DFT results

We ran r2SCAN+U+rVV10 on TiCl3 (C2/c) and found that its theoretical energy band gap of an isolated layer is 1.79 eV and its theoretical minimum direct band gap of the monolayer is 1.82 eV.
When ZrSeSBr2 (P-1) is calculated with HSE06, the theoretical energy band gap of an isolated layer is 2.49 eV.
We ran r2SCAN+rVV10 on Sb3O2S2 (C2/m) and found that its theoretical energy band gap of an isolated layer is 0.00 eV.
We ran HSE06 on C2H7MnO8P (P21/c) and found that its theoretical energy band gap of an isolated layer is 5.39 eV.
We ran HSE06 on PtTe2 (R-3m) and found that its theoretical energy band gap of an isolated layer is 1.04 eV.
When Ba2PoI2 (P-3m1) is calculated with HSE06, the theoretical energy band gap of an isolated layer is 3.24 eV.
We ran HSE06 on GeTe (R-3m) and found that its theoretical energy band gap of an isolated layer is 2.35 eV.
When Sr2FeO3Br (P4/nmm) is calculated with HSE06, the theoretical energy band gap of an isolated layer is 3.89 eV.
We ran r2SCAN+rVV10 on CrZr3S8 (R-3m) and found that its theoretical energy band gap of an isolated layer is 0.00 eV.
We ran HSE06 on MoS2 (R3m) and found that its theoretical energy band gap of an isolated layer is 2.14 eV.
When CmTeI (Pmmn) is calculated with HSE06, the theoretical energy band gap of an isolated layer is 2.45 eV.
We ran HSE06 on AgTeF5 (Pnma) and found that its theoretical energy band gap of an isolated layer is 5.41 eV.
When Sb4Te3Se3 (Cm) is calculated with r2SCAN+rVV10, the theoretical energy band gap of an isolated layer is 0.80 eV, the theoretical minimum direct band gap of the monolayer is 1.01 eV and the theoretical monolayer band gap with spin-orbit coupling is 0.59 eV.
When Sr3Ni (Cmcm) is calculated with r2SCAN+rVV10, the theoretical energy band gap of an isolated layer is 0.00 eV.
We ran r2SCAN+rVV10 on Nb2SiSe4 (P21/c) and found that its theoretical energy band gap of an isolated layer is 0.50 eV and its theoretical minimum direct band gap of the monolayer is 0.60 eV.
When HfSe3 (Cmcm) is calculated with HSE06, the theoretical energy band gap of an isolated layer is 1.18 eV.
We ran HSE06 on CaTe2F10 (C2/c) and found that its theoretical energy band gap of an isolated layer is 6.56 eV.
When CaB5O8(OH)·H2O (P21/c) is calculated with HSE06, the theoretical energy band gap of an isolated layer is 7.30 eV.
We ran r2SCAN+rVV10 on HgBr2 (P-3m1) and found that its theoretical energy band gap of an isolated layer is 2.56 eV and its theoretical monolayer band gap with spin-orbit coupling is 2.44 eV.
When AgMnCl4 (C2/c) is calculated with r2SCAN+U+rVV10, the theoretical energy band gap of an isolated layer is 0.37 eV and the theoretical minimum direct band gap of the monolayer is 0.37 eV.
When AuPS2 (Pm) is calculated with HSE06, the theoretical energy band gap of an isolated layer is 1.68 eV.
We ran HSE06 on C6H8Li2O4 (P-1) and found that its theoretical energy band gap of an isolated layer is 6.33 eV.
When InTe (C2/m) is calculated with HSE06, the theoretical energy band gap of an isolated layer is 1.86 eV.
When HfSnCl6 (P-31c) is calculated with r2SCAN+rVV10, the theoretical energy band gap of an isolated layer is 3.61 eV and the theoretical monolayer band gap with spin-orbit coupling is 3.49 eV.
We ran HSE06 on InS (P63/mmc) and found that its theoretical energy band gap of an isolated layer is 2.76 eV.
We ran r2SCAN+rVV10 on NbAsSe5 (P21/m) and found that its theoretical energy band gap of an isolated layer is 0.00 eV.
We ran HSE06 on Ga2SeS (P-3m1) and found that its theoretical energy band gap of an isolated layer is 3.11 eV.
When CuGeO3 (C2/m) is calculated with r2SCAN+rVV10, the theoretical energy band gap of an isolated layer is 1.59 eV and the theoretical minimum direct band gap of the monolayer is 1.76 eV.
We ran r2SCAN+rVV10 on Hf2SbSe6 (C2/m) and found that its theoretical energy band gap of an isolated layer is 0.00 eV.
When Ca2CuZn (R3m) is calculated with r2SCAN+rVV10, the theoretical energy band gap of an isolated layer is 0.00 eV.
When Zr3SeCl7 (P3m1) is calculated with r2SCAN+rVV10, the theoretical energy band gap of an isolated layer is 0.80 eV and the theoretical minimum direct band gap of the monolayer is 0.86 eV.
We ran HSE06 on SmBrClF (R3m) (remark: 4f levels left out) and found that its theoretical energy band gap of an isolated layer is 5.36 eV.